DFT results

At the r2SCAN ΔSCF on r2SCAN+rVV10 geometries level, a C atom (in C7H9Ru; bonded to 3 C and Ru) of the adsorbed product of the step O-H* + Ru(EtCp)(dmpd) → O-Ru(EtCp)* + Hdmpd (dmpd = 2,4-dimethylpentadienyl) on (101) surface of α-cristobalite SiO<sub>2</sub> with a single-silanol density of 4.9 nm⁻² (coverage 0.61 per nm²) (remark: not checked against measurements; the product may have lower forms) shows a core-level C 1s binding-energy shift (relative to C bonded to 3 C and Ru in gaseous Ru(EtCp)(dmpd), 1.42, 1.43, 1.50 and 2.23 Å from its heavy neighbours) of 0.48 eV, an initial-state part of the C 1s shift (relative to C bonded to 3 C and Ru in gaseous Ru(EtCp)(dmpd), 1.42, 1.43, 1.50 and 2.23 Å from its heavy neighbours) of 0.76 eV and a final-state (screening) part of the C 1s shift (relative to C bonded to 3 C and Ru in gaseous Ru(EtCp)(dmpd), 1.42, 1.43, 1.50 and 2.23 Å from its heavy neighbours) of -0.28 eV.